compound  case  method  remark  result
Zn-Zr codoped zincblende AlN with 4.17% and 4.17% of the cations replaced, respectively  zero external stress, random alloy modelled by one Al₄₄Zn₂Zr₂N₄₈ SQS  r2SCAN+rVV10  -  effective coordination number (ECN) of Al 4.0; d_mean(Al), bond length 1.893 Å; effective coordination number (ECN) of Zr 4.0; d_mean(Zr), bond length 2.046 Å; effective coordination number (ECN) of Zn 3.9; d_mean(Zn), bond length 2.021 Å
Sr and Hf co-doped wurtzite AlN (25% and 25% of cation sites, respectively)  zero external stress, random alloy modelled by one Al₂₄Sr₁₂Hf₁₂N₄₈ SQS  r2SCAN+rVV10  -  effective coordination number (ECN) of Al 3.8; d_mean(Al), bond length 1.915 Å; effective coordination number (ECN) of Sr 4.3; d_mean(Sr), bond length 2.494 Å; effective coordination number (ECN) of Hf 3.8; d_mean(Hf), bond length 2.058 Å
layered hexagonal (held flat) AlN with Sc on 25% of the cation sites  clamped to the wurtzite phase's (0001) plane at -2% biaxial strain, one quasi-random Al36Sc12N48 cell  r2SCAN+rVV10  -  effective coordination number (ECN) of Al 3.2; d_mean(Al), bond length 1.794 Å; effective coordination number (ECN) of Sc 4.1; d_mean(Sc), bond length 2.000 Å; effective coordination number (ECN) of N 3.2; d_mean(N), bond length 1.828 Å
B1-phase AlN with Gd occupying 4.17% of cation sites  zero external stress, random alloy modelled by one Al₄₆Gd₂N₄₈ SQS  r2SCAN+rVV10  -  effective coordination number (ECN) of Al 5.9; d_mean(Al), bond length 2.033 Å; effective coordination number (ECN) of Gd 6.0; d_mean(Gd), bond length 2.229 Å; effective coordination number (ECN) of N 5.8; d_mean(N), bond length 2.038 Å
Al-doped, O-deficient tetragonal Hf₀.₅Zr₀.₅O₂ (P42/nmc) with Al on 6.25% of cation sites and compensating vacancies on 1.56% of O sites  lattice-matched to the polar phase's (111) plane under -2% biaxial strain, own minimum-energy orientation, cation disorder from a single Hf₁₅Zr₁₅Al₂O₆₃ SQS  r2SCAN+rVV10  the tetragonal cell is distorted, and is tetragonal only on average  effective coordination number (ECN) of Al 4.2; d_mean(Al), bond length 1.835 Å; effective coordination number (ECN) of Hf 6.3; d_mean(Hf), bond length 2.115 Å; effective coordination number (ECN) of Zr 6.6; d_mean(Zr), bond length 2.144 Å
wurtzite AlN with Mg on 4.17% of the cation sites and V on 2.08% of the cation sites  stress-free, one quasi-random Al45Mg2VN48 cell  r2SCAN+rVV10  -  effective coordination number (ECN) of Al 4.0; d_mean(Al), bond length 1.889 Å; effective coordination number (ECN) of Mg 4.0; d_mean(Mg), bond length 2.032 Å; effective coordination number (ECN) of V 4.0; d_mean(V), bond length 1.824 Å
wurtzite AlN with Mg on 8.33% of the cation sites and Hf on 8.33% of the cation sites  (0001) film at +1% biaxial strain, one quasi-random Al40Mg4Hf4N48 cell  r2SCAN+rVV10  -  effective coordination number (ECN) of Al 4.0; d_mean(Al), bond length 1.904 Å; effective coordination number (ECN) of Mg 4.0; d_mean(Mg), bond length 2.065 Å; effective coordination number (ECN) of Hf 4.0; d_mean(Hf), bond length 2.047 Å
layered hexagonal Al₀.₈₃Sc₀.₁₇N doped with 16.7 cat% Y, held flat  zero external stress, random alloy modelled by one Al₃₂Sc₈Y₈N₄₈ SQS  r2SCAN+rVV10  -  effective coordination number (ECN) of Al 4.2; d_mean(Al), bond length 1.973 Å; effective coordination number (ECN) of Y 4.8; d_mean(Y), bond length 2.234 Å; effective coordination number (ECN) of Sc 4.7; d_mean(Sc), bond length 2.114 Å
rock-salt AlN co-doped with 8.33 at.% Zn and 4.17 at.% Ta (cation basis)  zero external stress, random alloy modelled by one Al₄₂Zn₄Ta₂N₄₈ SQS  r2SCAN+rVV10  -  effective coordination number (ECN) of Al 5.9; d_mean(Al), bond length 2.027 Å; effective coordination number (ECN) of Ta 5.9; d_mean(Ta), bond length 2.063 Å; effective coordination number (ECN) of Zn 5.9; d_mean(Zn), bond length 2.128 Å
rock salt Al0.67Sc0.33N with P on 8.33% of the anion sites  zero external stress, random alloy modelled by one Al₃₂Sc₁₆P₄N₄₄ SQS  r2SCAN+rVV10  -  effective coordination number (ECN) of Al 5.0; d_mean(Al), bond length 2.045 Å; effective coordination number (ECN) of Sc 5.6; d_mean(Sc), bond length 2.203 Å; effective coordination number (ECN) of P 5.7; d_mean(P), bond length 2.397 Å
layered hexagonal AlN doped with 33.3 cat% Gd, held flat  Al₃₂Gd₁₆N₄₈ SQS supercell, one configuration, coherent with wurtzite (0001) at 0% biaxial strain  r2SCAN+rVV10  -  effective coordination number (ECN) of Al 3.5; d_mean(Al), bond length 1.854 Å; effective coordination number (ECN) of Gd 4.1; d_mean(Gd), bond length 2.227 Å; effective coordination number (ECN) of N 2.8; d_mean(N), bond length 1.885 Å
AlN (wurtzite)  film orientation (0001), biaxial strain ε = -2%  r2SCAN+rVV10  -  effective coordination number (ECN) of Al 4.0; d_mean(Al), bond length 1.869 Å; effective coordination number (ECN) of N 4.0; d_mean(N), bond length 1.869 Å
HfO₂ (polar orthorhombic Pca2₁) doped with Al on 6.25% of the cation sublattice and charge-balanced by vacancies on 1.56% of O sites  lattice-matched to the polar phase's (111) plane under +2% biaxial strain, own minimum-energy orientation, cation disorder from a single Hf₃₀Al₂O₆₃ SQS  r2SCAN+rVV10  -  effective coordination number (ECN) of Al 5.1; d_mean(Al), bond length 1.912 Å; effective coordination number (ECN) of Hf 6.5; d_mean(Hf), bond length 2.125 Å; effective coordination number (ECN) of O 3.3; d_mean(O), bond length 2.111 Å
Hf₀.₅Zr₀.₅O₂ (polar orthorhombic Pca2₁) doped with Al on 12.5% of the cation sublattice and charge-balanced by vacancies on 3.12% of O sites  (001)-oriented film at 0% biaxial strain, single Hf₁₄Zr₁₄Al₄O₆₂ special quasirandom structure  r2SCAN+rVV10  a more distorted form of the stress-free polar phase is lower  effective coordination number (ECN) of Al 5.1; d_mean(Al), bond length 1.903 Å; effective coordination number (ECN) of Hf 6.3; d_mean(Hf), bond length 2.112 Å; effective coordination number (ECN) of Zr 6.4; d_mean(Zr), bond length 2.132 Å